## Ge4SnSiN8 (space group Pm, #6)
r2SCAN results
remark: doubtful: it includes the strain energy of another functional's geometry
mixing energy relative to Ge2SiN4 and Ge2SnN4 in the Pm structure: 29.52 meV atom⁻¹